DFT results

(11-20)-oriented MgScAu₂ surface [P6₃/mmc], 11.3 Å film / optPBE-vdW (remark: doubtful: it includes the strain energy of another functional's geometry) / surface energy 1.19 J/m2
Mn3Sb2 [R-3m], (10-11) surface, 4.5 Å film / r2SCAN (remark: doubtful) / surface energy 0.55 J/m2
(1 0 0)-oriented Au₄Cu₃ surface [I4/mmm], 4.4 Å film / optPBE-vdW (remark: doubtful: it includes the strain energy of another functional's geometry) / surface energy 1.21 J/m2
Mn3B2 [P4/mbm], (101) surface, 6.4 Å film / AM05 (remark: doubtful: it includes the strain energy of another functional's geometry) / surface energy 3.72 J/m2
(0 1 0)-oriented MnFe₂Ni₃ surface [Amm2], 6.9 Å film / HISS (remark: doubtful: it includes the strain energy of another functional's geometry) / surface energy 1.32 J/m2
zinc-blende InP [F-43m], (110) surface, 6.2 Å film / Vashishta (force field) / surface energy 0.60 J/m2; vs expt.: surface energy = 0.86 J/m² (single crystal, (110) face, indentation bend fracture)
(11-20)-oriented Ta₂VO₆ surface [P-31m], 7.7 Å film / LDA+U (remark: doubtful: it includes the strain energy of another functional's geometry) / surface energy 1.87 J/m2
Mg5Pd [P4/mmm], (101) surface, 12.4 Å film / SevenNet-0 (machine-learned potential) / surface energy 0.73 J/m2
(1 0 0)-oriented Sr₂Ti₂AsSbOF₂ surface [I4mm], 6.1 Å film / HSE06 (remark: doubtful: it includes the strain energy of another functional's geometry) / surface energy 1.01 J/m2
(1 1 0)-oriented HC₂N₃ surface [Cmc2₁], 11.6 Å film / LDA (remark: doubtful: it includes the strain energy of another functional's geometry) / surface energy 0.67 J/m2
(1 0 0)-oriented Sr₂Cu₂ZnO₂S₂ surface [I4/mmm], 6.0 Å film / PBEsol / surface energy 0.85 J/m2
ZrTiN2 [C2/m], (010) surface, 7.8 Å film / r2SCAN / surface energy 2.79 J/m2
(0 1 0)-oriented Ag₃AuS₂ surface [Ibam], 6.3 Å film / r2SCAN / surface energy 0.28 J/m2
(0001)-oriented Fe₂Ni₇ surface [P-31m], 6.0 Å film / PET-OMat-S (machine-learned potential) / surface energy 1.87 J/m2
(11-20)-oriented HfTaNb surface [P3m1], 11.7 Å film / r2SCAN / surface energy 2.19 J/m2
(11-20)-oriented AgCrTe₂ surface [R-3m], 5.9 Å film / LDA (remark: doubtful: it includes the strain energy of another functional's geometry) / surface energy 0.55 J/m2
(1 0 1)-oriented CaAu₄Ag₂ surface [I4/mmm], 12.8 Å film / HSE06 (remark: doubtful: it includes the strain energy of another functional's geometry) / surface energy 0.82 J/m2
(0 0 1)-oriented FePt₂ surface [I4₁/amd], 17.2 Å film / MEAM (force field) / surface energy 2.69 J/m2
(1 0 0)-oriented MoNi₂Si₂ surface [P4/mbm], 10.1 Å film / HISS (remark: doubtful: it includes the strain energy of another functional's geometry) / surface energy 2.81 J/m2
(1 1 0)-oriented Fe₅Co₂Pt₂Ni surface [P4mm], 3.8 Å film / r2SCAN / surface energy 2.29 J/m2
(1 0 0)-oriented AgCu₂PSe₄ surface [I-42m], 14.3 Å film / r2SCAN / surface energy 0.43 J/m2
BaB₆ (barium hexaboride) [Pm-3m], (3 1 1)-oriented surface, 3.8 Å film / PET-OMat-S (machine-learned potential) / surface energy 1.72 J/m2
(1 1 0)-oriented Zr₃Pd₂In surface [P4/mmm], 6.6 Å film / r2SCAN / surface energy 1.40 J/m2
(1 1 0)-oriented W₅Mo₃ surface [P4/mmm], 11.1 Å film / EAM (force field) / surface energy 2.42 J/m2